{"formula": "Co-Au-Ag compound CoAuAg2", "sg": "R3m", "xc": "EAM (force field)", "C44 [GPa]": 34.42, "Poisson's ratio (Voigt–Reuss–Hill average)": 0.360, "longitudinal acoustic velocity (polycrystalline average) [km/s]": 3.844, "transverse sound velocity v_t of the polycrystalline aggregate [km/s]": 1.799, "Debye temperature derived from elastic moduli [K]": 241.4}
{"formula": "lithium silver chloride (LiAgCl2)", "sg": "I-42d", "xc": "SevenNet-l3i5+D3(BJ) (machine-learned potential)", "C44 [GPa]": 2.50, "Poisson's ratio (Voigt–Reuss–Hill average)": 0.452, "longitudinal acoustic velocity (polycrystalline average) [km/s]": 2.998, "transverse sound velocity v_t of the polycrystalline aggregate [km/s]": 0.892, "Debye temperature derived from elastic moduli [K]": 107.3}
{"formula": "lanthanum ruthenium telluride (La2RuTe)", "sg": "R-3m", "xc": "PET-OMat-S (machine-learned potential)", "C44 [GPa]": 31.66, "Poisson's ratio (Voigt–Reuss–Hill average)": 0.319, "longitudinal acoustic velocity (polycrystalline average) [km/s]": 3.611, "transverse sound velocity v_t of the polycrystalline aggregate [km/s]": 1.861, "Debye temperature derived from elastic moduli [K]": 199.3}
{"formula": "Si3Ge7", "sg": "R3m", "xc": "PET-OMAD-S (machine-learned potential)", "C44 [GPa]": 38.40, "Poisson's ratio (Voigt–Reuss–Hill average)": 0.247, "Vickers hardness H_V from an empirical formula [GPa]": 6.497, "longitudinal acoustic velocity (polycrystalline average) [km/s]": 5.333, "transverse sound velocity v_t of the polycrystalline aggregate [km/s]": 3.091, "Debye temperature derived from elastic moduli [K]": 365.3}
{"formula": "SrHfAs2O8", "sg": "P-3m1", "xc": "PET-OMat-S (machine-learned potential)", "C44 [GPa]": 35.96, "Poisson's ratio (Voigt–Reuss–Hill average)": 0.279, "longitudinal acoustic velocity (polycrystalline average) [km/s]": 4.788, "transverse sound velocity v_t of the polycrystalline aggregate [km/s]": 2.652, "Debye temperature derived from elastic moduli [K]": 351.0}
{"formula": "Sr-Pd-Mg compound SrPdMg", "sg": "P-6m2", "xc": "SevenNet-l3i5 (machine-learned potential)", "C44 [GPa]": 15.62, "Poisson's ratio (Voigt–Reuss–Hill average)": 0.381, "longitudinal acoustic velocity (polycrystalline average) [km/s]": 3.375, "transverse sound velocity v_t of the polycrystalline aggregate [km/s]": 1.481, "Debye temperature derived from elastic moduli [K]": 165.2}
{"formula": "NaMgLaAg", "sg": "F-43m", "xc": "GGA-PBEsol", "C44 [GPa]": 17.90, "intraband plasma frequency ω_p (isotropic average) [eV]": 3.752, "ρ_0λ averaged over transport directions [10⁻¹⁶ Ω m²]": 13.40, "Poisson's ratio (Voigt–Reuss–Hill average)": 0.372, "longitudinal acoustic velocity (polycrystalline average) [km/s]": 3.215, "transverse sound velocity v_t of the polycrystalline aggregate [km/s]": 1.449}
{"formula": "In2Ga4As3Sb3", "sg": "P3m1", "xc": "GGA-PBEsol", "C44 [GPa]": 26.23, "Poisson's ratio (Voigt–Reuss–Hill average)": 0.270, "Vickers hardness H_V from an empirical formula [GPa]": 4.470, "longitudinal acoustic velocity (polycrystalline average) [km/s]": 4.120, "transverse sound velocity v_t of the polycrystalline aggregate [km/s]": 2.312, "Debye temperature derived from elastic moduli [K]": 253.9}